Simulation summary

When PuBiSrO₆ [P3̄1c, trigonal] is calculated with r2SCAN+U, the ΔHf is -2.28 eV/atom.

We ran DFT-r2SCAN on Zn₇Ru₉Sb₈ [Fm3̄m, cubic] and found that its interband ε2 at 3 eV is 14 and its interband ε2 at 5 eV is 14.